First-principles data

bare Ag(111), ordered monolayer of the sulfonic acid C12H26O3S (R-SO3H → RSO3* + ½ H2, R = dodecyl), 3.47 molecules per nm², 1 per cell / r²SCAN+rVV10 on rev-vdW-DF2 geometries (remark: this kind of calculation missed its lab check; such changes were mostly too negative) / ΔWF upon coating: 0.81 eV
hydroxylated monoclinic HfO2(-111), with 2.3 terminal OH and 2.3 bridging OH per nm², ordered monolayer of the silanetriol C18H40O3Si (O-H* + R-Si(OH)3 → O-Si(OH)2R* + H2O, R = octadecyl), 4.58 molecules per nm², 2 per cell / BEEF-vdW on rev-vdW-DF2 geometries (remark: this kind of calculation missed its lab check; such changes were mostly too negative; the silanes aren't cross-linked) / work function change upon coating (vacuum level shift, no band bending): -0.02 eV
pristine Ir(111), ordered monolayer of the thiol C7H8S (R-SH → RS* + ½ H2, R = benzyl), 3.93 molecules per nm², 2 per cell / BEEF-vdW on rev-vdW-DF2 geometries (remark: this kind of calculation missed its lab check; such changes were mostly too negative) / ΔWF upon coating: -1.74 eV
adsorbate-free TiN(100), ordered monolayer of the alkyne C8H6 (R-C≡CH → RCC* + ½ H2, R = phenyl), 4.48 molecules per nm², 2 per cell / BEEF-vdW on rev-vdW-DF2 geometries (remark: this kind of calculation missed its lab check; such changes were mostly too negative) / ΔWF upon coating: 1.00 eV
pristine Cu(100), ordered monolayer of the thiol C6HF5S (R-SH → RS* + ½ H2, R = pentafluorophenyl), 3.16 molecules per nm², 2 per cell / rev-vdW-DF2 (remark: this kind of calculation missed its lab check; without the metal adatoms that real thiolates bind; such changes were mostly too negative) / ΔWF upon coating: 0.31 eV
bare rutile TiO2(110), ordered monolayer of the thiol C11H24OS (R-SH → RS* + H*, R = 11-hydroxyundecyl, H* on a surface anion), 2.61 molecules per nm², 1 per cell / BEEF-vdW on rev-vdW-DF2 geometries (remark: this kind of calculation missed its lab check; sensitive to the slab's thickness; such changes were mostly too negative) / work function change upon coating (vacuum level shift, no band bending): -1.28 eV
pristine Ta(110), ordered monolayer of the phosphonic acid C2H7O3P (R-PO(OH)2 → RPO3H* + ½ H2, R = ethyl), 5.21 molecules per nm², 2 per cell / rev-vdW-DF2 (remark: this kind of calculation missed its lab check; such changes were mostly too negative) / ΔWF upon coating: -2.82 eV
diamond(111), with one H on each top C atom, ordered monolayer of the alkene C12H7F17 (C-H* + R-CH=CH2 → C-CH2CH2R*, R = 1H,1H,2H,2H-perfluorodecyl), 2.61 molecules per nm², 1 per cell / BEEF-vdW on rev-vdW-DF2 geometries (remark: this kind of calculation missed its lab check; such changes were mostly too negative) / work function change upon coating (vacuum level shift, no band bending): 0.30 eV
Ge(111) with every atop Ge site capped by one H atom, ordered monolayer of the alkyne C14H26 (Ge-H* + R-C≡CH → Ge-CH=CHR*, R = dodecyl), 4.81 molecules per nm², 2 per cell / rev-vdW-DF2 (remark: this kind of calculation missed its lab check; such changes were mostly too negative) / work function change upon coating (vacuum level shift, no band bending): -1.09 eV
hydroxylated wurtzite ZnO(0001), with 5.6 bridging OH per nm², ordered monolayer of the aminosilane C12H29NSi (O-H* + R-SiMe2(NMe2) → O-SiMe2R* + HNMe2, R = octyl), 2.77 molecules per nm², 1 per cell / optB88-vdW on rev-vdW-DF2 geometries (remark: this kind of calculation missed its lab check; the polar slab has an unscreened field; such changes were mostly too negative) / work function change upon coating (vacuum level shift, no band bending): 0.76 eV
bare CoSi2(111), ending in a Si-Co-Si trilayer, ordered monolayer of the thiol C10H5F17S (R-SH → RS* + ½ H2, R = 1H,1H,2H,2H-perfluorodecyl), 2.73 molecules per nm², 1 per cell / BEEF-vdW on rev-vdW-DF2 geometries (remark: this kind of calculation missed its lab check; such changes were mostly too negative) / ΔWF upon coating: -0.13 eV
adsorbate-free GaN(10-10), ordered monolayer of the sulfonic acid C10H5F17O3S (R-SO3H → RSO3* + H*, R = 1H,1H,2H,2H-perfluorodecyl, H* on a surface anion), 2.43 molecules per nm², 2 per cell / optB88-vdW on rev-vdW-DF2 geometries (remark: this kind of calculation missed its lab check; such changes were mostly too negative) / work function change upon coating (vacuum level shift, no band bending): -0.08 eV